Simulation summary

formula; space group; case; method; remark; result
trigonal MnZnS2; No. 156; alternating spin-up and spin-down (0001) planes; DFT-r2SCAN; -; "largest atomic spin magnetic moment 4.403 μ_B; E − EFM (FM-initialized reference) -9.48 meV per Mn atom"
monoclinic Na2Li2MoO4; No. 12; -; PBEsol+SOC; -; "largest atomic spin magnetic moment 1.604 μ_B; maximum absolute m_orb over all atomic sites 0.066 μ_B"
CsGdO2; P63/mmc; +4.5% biaxial strain in the (0001) plane; DFT-PBEsol; -; "largest atomic spin magnetic moment 6.772 μ_B; strain energy Es 45.31 meV atom⁻¹; average of the two in-plane principal stresses (tension taken as positive) 8.286 GPa"
orthorhombic BaCu3O4; No. 65; +0.75% axial strain in the [001] direction; r²SCAN-L; doubtful; largest atomic spin magnetic moment 0.475 μ_B